Simulation summary

At the r²SCAN+D4 level, IrTeCl (R3m, #160) shows an atomic volume of 24.3 Å^3/atom.

According to DFT-HSE06, RbGeH3 (P21/m, #11) has a calculated band gap of 3.17 eV.

At the DFT-HSE06 level, Sr3MoO6 (P21/c, #14) shows a calculated minimum direct band gap of 3.90 eV.

According to DFT-r2SCAN, T′-Nd2CuO4 (I4/mmm) (remark: 4f moments left out) has a magnetization M of 0.00 Bohr magnetons per atom.

At the r²SCAN+D4 level, (SOCl2)2(Cl2) (P-1, #2) shows a theoretical density of 1.97 g cm⁻³ and a decomposition energy (negative if stable) of 10 meV/atom.

In experiments on VO (rock-salt, Fm-3m), the density is 5.6 g/cm³ (stoichiometric VO1.00 with many lattice vacancies, pycnometry). At the r²SCAN+U level, VO (P63/mmc, #194) shows a theoretical density of 5.49 g cm⁻³ and a decomposition energy (negative if stable) of 26 meV/atom.

At the r²SCAN+U level, Ca4NiO5 (R-3m, #166) shows a largest atomic magnetic moment of 1.70 μB, a saturation magnetization of 0.00 T and a FM stabilisation energy against the most favourable competing order of -36 meV per magnetic atom.

According to DFT-r2SCAN, CsAuO2 (Cmcm) has a magnetization M of 0.00 Bohr magnetons per atom.